- alpha-LiGaO2 (R-3m): r²SCAN volumetric mass density 5.13 g/cc, energy relative to competing phases 38 meV per atom, cohesive energy 4.70 eV atom⁻¹ [experimental value: LiGaO2 (phase not stated): density = 4.187 g/cm³ (single crystal, orthorhombic 2mm)]